r²SCAN run on interfacial C in the Rh(111)/Ti-TiN(111) coincidence interface (Ti-terminated TiN), site of lowest segregation energy, one solute atom per 1.00 nm², near-coincidence match of 16:13 surface cells, in-plane rotation 13.9°, misfit accommodated by straining TiN -0.4% and -0.4% (remark: an idealized interface, with no sites tried inside the TiN) finished: shortest C-Rh distance from the solute = 1.95 Å, shortest C-Ti distance from the solute = 2.18 Å, Bader charge of the C solute = -1.04 e, Voronoi volume of the C solute = 9.3 Å³